Computed values

crystal; system; theory; remark; result
amorphous mixed oxide of indium, gallium and zinc in the atomic proportions 2:1:3; "O atom (bonded to 3 In and 1 Zn; 3.24 Å from the defect) at interstitial H (charge -1; as H on metal; nearest metals Zn at 1.9 Å, In at 1.9 Å, Zn at 2.1 Å, Zn at 2.2 Å and In at 3.4 Å)"; DFT (r2SCAN); "such values missed their lab check; a learned potential made the glass; usually not the lowest form at this charge; includes a lasting rearrangement of the glass"; "¹⁷O QCC (C_Q) -0.98 MHz; electric field gradient asymmetry parameter 0.77"
amorphous Ga-Zn oxide (Ga:Zn = 5:1); "O atom (bonded to 2 Ga and 1 Zn; 3.94 Å from the defect) at interstitial H (charge -1; as a hydroxyl; nearest metals Ga at 2.4 Å, Ga at 2.6 Å, Ga at 2.7 Å, Zn at 3.0 Å and Ga at 3.2 Å)"; LAK on r2SCAN geometries; "such values missed their lab check; a learned potential made the glass; metals trap two of the electrons"; ¹⁷O QCC (C_Q) 4.01 MHz
a-In-Ga-O (cation ratio In:Ga = 1:5); "O atom (bonded to 4 Ga; 2.43 Å from the defect) at an O vacancy (charge +2; the missing O was bonded to 1 In and 2 Ga; nearest metals Ga at 2.2 Å, Ga at 2.4 Å, Ga at 2.8 Å, Ga at 2.8 Å and In at 2.9 Å)"; LAK on r2SCAN geometries; "such values missed their lab check; a learned potential made the glass"; ¹⁷O QCC (C_Q) 3.39 MHz
amorphous In-Ga-Zn oxide (In:Ga:Zn = 1:3:6); "O atom (bonded to 2 Ga and 1 Zn; 2.82 Å from the defect) at interstitial H (charge -1; as a hydroxyl; nearest metals Zn at 2.3 Å, Zn at 2.5 Å, Ga at 2.6 Å, Ga at 2.6 Å and Zn at 2.7 Å)"; DFT (r2SCAN); "such values missed their lab check; a learned potential made the glass; it may ionize in a larger cell; metals trap two of the electrons, and in HSE06 such forms are almost never as stable as charge +1; the sign means little, as η is near 1"; "¹⁷O QCC (C_Q) 5.18 MHz; electric field gradient asymmetry parameter 0.94"
amorphous mixed oxide of indium, gallium and zinc in the atomic proportions 3:1:1; "O atom (bonded to 4 In; 3.13 Å from the defect) at an O vacancy (charge +2; the missing O was bonded to 2 In, 1 Ga and 1 Zn; nearest metals Zn at 2.3 Å, In at 2.5 Å, In at 2.7 Å, Ga at 2.9 Å and In at 3.1 Å)"; DFT (r2SCAN); "such values missed their lab check; a learned potential made the glass"; "¹⁷O QCC (C_Q) 2.04 MHz; electric field gradient asymmetry parameter 0.45"
amorphous In-Ga-Zn oxide (In:Ga:Zn = 2:3:1); "O atom (bonded to 1 In and 2 Ga; to 2 In and 2 Ga without the defect; 2.29 Å from the defect) at an O vacancy holding one H (charge +1; as H on metal; the missing O was bonded to 2 In and 2 Ga; nearest metals Ga at 1.9 Å, Ga at 2.4 Å, In at 2.4 Å, In at 2.8 Å and In at 3.4 Å)"; DFT (r2SCAN); "such values missed their lab check; a learned potential made the glass"; "¹⁷O QCC (C_Q) 5.64 MHz; electric field gradient asymmetry parameter 0.42"
amorphous In-Ga oxide (In:Ga = 2:1); "O atom (bonded to 3 In and 1 Ga; 3.78 Å from the defect) at an O vacancy holding one H (charge +1; as H on metal; the missing O was bonded to 4 In; nearest metals In at 2.0 Å, In at 2.2 Å, In at 2.3 Å, In at 2.6 Å and In at 3.6 Å)"; LAK on r2SCAN geometries; "such values missed their lab check; a learned potential made the glass"; ¹⁷O QCC (C_Q) -1.81 MHz
Ga2O3 with an amorphous structure; O atom (bonded to 3 Ga at 1.85 to 1.89 Å) (the lower in coupling of 2 such), non-defective cell, melt-quench realization 7; HSE06 on r2SCAN geometries; "such values missed their lab check; a learned potential made the glass"; ¹⁷O QCC (C_Q) 5.74 MHz